{"compound": "Zr0.73Si0.27O2 glass", "method": "r2SCAN+rVV10", "remark": "a learned potential made the glass", "mean Born effective charge (BEC) on oxygen atoms [e]": -2.33, "mean Born effective charge (BEC) on silicon atoms [e]": 3.63, "mean Born effective charge (BEC) on zirconium atoms [e]": 5.04}
{"compound": "Si0.61La0.39O1.31N0.33 glass", "method": "r2SCAN+rVV10", "remark": "a learned potential made the glass", "mean Born effective charge (BEC) on lanthanum atoms [e]": 4.02, "mean Born effective charge (BEC) on nitrogen atoms [e]": -2.38, "mean Born effective charge (BEC) on oxygen atoms [e]": -2.07, "mean Born effective charge (BEC) on silicon atoms [e]": 3.17}
{"compound": "amorphous Ge18Sb6Se76", "method": "r2SCAN+rVV10", "remark": "a learned potential made the glass", "mean Born effective charge (BEC) on germanium atoms [e]": 2.43, "mean Born effective charge (BEC) on antimony atoms [e]": 2.54, "mean Born effective charge (BEC) on selenium atoms [e]": -0.77}
{"compound": "Ta2O5-SrO-ZrO2-SiO2 glass (25.5 mol% SrO, 25.5 mol% ZrO2 and 7.1 mol% SiO2, balance Ta2O5)", "method": "r2SCAN+rVV10", "remark": "a learned potential made the glass", "mean Born effective charge (BEC) on oxygen atoms [e]": -2.36, "mean Born effective charge (BEC) on silicon atoms [e]": 3.68, "mean Born effective charge (BEC) on strontium atoms [e]": 2.68, "mean Born effective charge (BEC) on tantalum atoms [e]": 5.77, "mean Born effective charge (BEC) on zirconium atoms [e]": 5.14}